[LDA] Cd₂SO [P4̄m2] (remark: doubtful: it includes the strain energy of another functional's geometry): mixing energy relative to CdS and CdO in the F4̄3m structure = 51.82 meV per atom